Simulation summary

According to r2SCAN+D4, V$_2$O$_2$(OH)$_3$ (Cm) has a compression modulus of 96 GPa.